We ran r2SCAN+rVV10 on Cs2AgPS4 (space group P21/m) and found that its computed band gap is 2.3 eV.